Computed values

When the Nb<sub>Zr</sub>–Cl<sub>O</sub> pair in monoclinic zirconia (charge +1, spin 1/2, on the O site with 3 Zr at a mean 2.09 Å, about C1 symmetry, nucleus: O with 1 Nb at 2.10 Å and 3 Zr at 2.17 to 2.27 Å, 2.1 Å from the atom with the most spin) is calculated with r2SCAN on HSE06 geometries (remark: in a test radical the isotropic part was over 25% off the all-electron value), the isotropic part of the ¹⁷O hyperfine tensor is -4.51 MHz and the ¹⁷O anisotropic hfi parameter (A∥ − a)/2 is -3.71 MHz.

We ran DFT-HSE06 on Cr<sub>Al</sub> in α-alumina (charge -2, spin 5/2, about C3 symmetry, nucleus: O with 3 Al at 1.78 to 1.87 Å, 2.5 Å from the atom with the most spin, mean of 3 alike) and found that its isotropic part of the ¹⁷O hyperfine tensor is -9.07 MHz, its ¹⁷O anisotropic hfi parameter (A∥ − a)/2 is -1.12 MHz, its ¹⁷O NQCC is 3.10 MHz, its quadrupole asymmetry parameter is 0.59, its atomic spin population (Voronoi partitioning) is 0.047 electrons and its N<sub>s</sub>↑ − N<sub>s</sub>↓ in the atom's PAW sphere is 0.005 electrons.

We ran DFT-HSE06 on the Sc<sub>Hf</sub>–N<sub>O</sub> pair in ordered Hf<sub>0.5</sub>Zr<sub>0.5</sub>O<sub>2</sub> (Pc) (polar orthorhombic phase, Hf and Zr in alternate (001) planes, charge +3, spin 1/2, on the O site with 2 Hf and 1 Zr at a mean 2.11 Å, about C1 symmetry, nucleus: O with 2 Hf at 2.12 to 2.21 Å and 2 Zr at 2.14 to 2.30 Å, 2.53 Å from the atom with the most spin) and found that its isotropic part of the ¹⁷O hyperfine tensor is -5.53 MHz, its ¹⁷O anisotropic hfi parameter (A∥ − a)/2 is -3.25 MHz, its ¹⁷O NQCC is -1.33 MHz, its quadrupole asymmetry parameter is 0.18, its atomic spin population (Voronoi partitioning) is 0.018 electrons and its N<sub>s</sub>↑ − N<sub>s</sub>↓ in the atom's PAW sphere is 0.001 electrons.

We ran DFT-HSE06 on the In<sub>Ga</sub>–Be<sub>Ga</sub> pair in beta-gallium oxide (charge 0, spin 1/2, on the Ga site with 4 O at a mean 1.84 Å and the Ga site with 6 O at a mean 2.00 Å, about C1 symmetry, nucleus: O with 1 Be at 1.84 Å, 1 Ga at 2.10 Å and 1 In at 2.22 Å, with the most spin) and found that its isotropic part of the ¹⁷O hyperfine tensor is -50.5 MHz, its ¹⁷O anisotropic hfi parameter (A∥ − a)/2 is -130 MHz, its ¹⁷O NQCC is -13.9 MHz, its quadrupole asymmetry parameter is 0.15, its atomic spin population (Voronoi partitioning) is 0.891 electrons and its N<sub>s</sub>↑ − N<sub>s</sub>↓ in the atom's PAW sphere is 0.013 electrons.